Simulation summary

Q: What does optB88-vdW on rev-vdW-DF2 geometries give for an ordered monolayer of the alkyne C10H18 (R-C≡CH → RCC* + ½ H2, R = octyl) on (111) face of bare nickel (4.81 molecules per nm², 1 per cell) (remark: not checked against measurements; uncertain by about 0.2 μB)?
A: The change in the ferromagnetic slab's spin moment on coating is -1.4 μB per molecule.